First-principles data

Q: What does PBEsol give for Ba₂La₂MnO₆ (I4/mmm) (-1% uniaxial deformation along [110])?
A: The average strain perpendicular to the loading direction is 0.369 %.

Task: estimate the PBE result for Ti5Al2C3 (R-3m) (-0.5% uniaxial strain along [0001]).
Answer: average strain perpendicular to the loading direction 0.082 %

Task: estimate the PBEsol result for Ga₃PAs₂ (P3m1) (-1% uniaxial deformation along [11̄00]).
Answer: average strain perpendicular to the loading direction 0.225 %

Q: What does PBEsol give for ScIn₂AlO₆ (R3) (+2% uniaxial deformation along [11̄00])?
A: The average strain perpendicular to the loading direction is -0.643 %.

Task: estimate the PBE result for Ta₅VC₆ (P3̄m1) (-1.5% uniaxial deformation along [112̄0]).
Answer: average strain perpendicular to the loading direction 0.386 %

Q: What does PBEsol give for SrMg₂Bi₂ (P3̄m1) (-2.4% uniaxial deformation along [112̄0])?
A: The average strain perpendicular to the loading direction is 0.653 %.

Q: What does PBEsol give for chalcopyrite BeSiN₂ (-1.6% uniaxial deformation along [001])?
A: The average strain perpendicular to the loading direction is 0.512 %.

Q: What does PBEsol give for LiFeAs (P4/nmm) (+0.5% uniaxial deformation along [001])?
A: The average strain perpendicular to the loading direction is -0.105 %.

Task: estimate the PBE result for BaYbPBr (R3m) (-1.2% uniaxial deformation along [0001]).
Answer: average strain perpendicular to the loading direction 0.289 %

Q: What does PBE give for phenacite-type Ge₃N₄ (+1.6% uniaxial deformation along [0001])?
A: The average strain perpendicular to the loading direction is -0.316 %.

Q: What does PBEsol give for InGa₂Al₃N₆ (P3m1) (-3% uniaxial deformation along [0001])?
A: The average strain perpendicular to the loading direction is 0.746 %.

Task: estimate the PBEsol result for Ti₂Ta₂Co₅Ni (P4mm) (+2% uniaxial deformation along [001]).
Answer: average strain perpendicular to the loading direction -0.709 %

Q: What does PBE give for Ba₄OBr₆ (P6₃mc) (-1.5% uniaxial deformation along [0001])?
A: The average strain perpendicular to the loading direction is 0.420 %.

Task: estimate the PBE result for SrIn₂SbP (P6₃mc) (+1% uniaxial deformation along [0001]).
Answer: average strain perpendicular to the loading direction -0.241 %

Task: estimate the PBE result for ordered Zr₀.₄Ti₀.₆N (R3̄m) (+1% uniaxial deformation along [11̄00]).
Answer: average strain perpendicular to the loading direction -0.252 %

Task: estimate the r2SCAN result for Ca₂H₃PO₆ (P6̄2m) (+2.4% uniaxial deformation along [0001]).
Answer: average strain perpendicular to the loading direction -0.409 %

Q: What does PBE give for Cs₂PdI₂F₄ (C2/m) (-1% uniaxial deformation along [010]) (remark: doubtful: the cell may not be fully relaxed)?
A: The average strain perpendicular to the loading direction is 0.316 %.

Q: What does PBEsol give for Cu₆ZnGe (P6̄m2) (-1% uniaxial deformation along [0001])?
A: The average strain perpendicular to the loading direction is 0.276 %.

Task: estimate the PBE result for Zn₃InGaO₆ (R3m) (+2% uniaxial deformation along [0001]).
Answer: average strain perpendicular to the loading direction -0.581 %

Q: What does PBE give for K₂TaNbO₆ (P4/mmm) (+1.2% uniaxial deformation along [001])?
A: The average strain perpendicular to the loading direction is -0.185 %.

Task: estimate the PBEsol result for LaNi2Ge2 (I4/mmm) (+1% uniaxial strain along [001]).
Answer: average strain perpendicular to the loading direction -0.321 %

Task: estimate the PBE result for CoNiSi₄ (I4₁/amd) (+1.6% uniaxial deformation along [110]).
Answer: average strain perpendicular to the loading direction -0.415 %

Q: What does PBE give for LiAg₂ (P6̄2m) (-2.4% uniaxial deformation along [11̄00])?
A: The average strain perpendicular to the loading direction is 0.766 %.

Q: What does LDA give for BaPb₃ (R3̄m) (-1% uniaxial deformation along [0001])?
A: The average strain perpendicular to the loading direction is 0.283 %.

Q: What does PBE give for HfZr3O8 (I-42m) (+1% uniaxial strain along [001])?
A: The average strain perpendicular to the loading direction is -0.094 %.

Q: What does PBE give for MnSnSe₃ (R3) (-1% uniaxial deformation along [0001])?
A: The average strain perpendicular to the loading direction is 0.190 %.

Q: What does PBE give for CdSnTe₃ (R3m) (+1.5% uniaxial deformation along [11̄00])?
A: The average strain perpendicular to the loading direction is -0.521 %.

Q: What does LDA give for Sn₂GeTe₃ (P3̄m1) (+2.4% uniaxial deformation along [11̄00])?
A: The average strain perpendicular to the loading direction is -0.845 %.

Q: What does r2SCAN give for InH₂F (P4/mmm) (-1.5% uniaxial deformation along [001])?
A: The average strain perpendicular to the loading direction is 0.133 %.

Task: estimate the PBEsol result for WSiC₂ (P3m1) (-1% uniaxial deformation along [112̄0]).
Answer: average strain perpendicular to the loading direction 0.227 %

Q: What does LDA give for HfTi3AlN3 (P-3m1) (+1.2% uniaxial strain along [0001])?
A: The average strain perpendicular to the loading direction is -0.254 %.

Q: What does PBEsol give for TaWTi₂N₄ (P3m1) (+2.4% uniaxial deformation along [0001])?
A: The average strain perpendicular to the loading direction is -0.556 %.